formula & theory & work of interfacial separation [J/m²] & closest atomic contact across the interface [angstrom] & interface dipole [eV] \\
\hline
cubic PbTe(110)/monoclinic As$_2$Te$_3$(001) junction & r2SCAN+rVV10 & 0.387 & 3.08 & -0.0146 \\
cubic SrF$_2$(111)/cubic BAs(111)B junction, lattice match 2 & r2SCAN+rVV10 & 0.273 & 3.18 & -0.465 \\